Calculated properties

monoclinic cesium sodium thallium iodide Cs2NaTlI4 (P2/m, monoclinic) by r²SCAN+rVV10 shifted to the HSE06 gap -> RI at 589 nm (close to the ab-plane normal) 1.94, refractive index n along [010] at λ = 589 nm 1.95, principal refractive index at 589 nm (9° from a) 1.97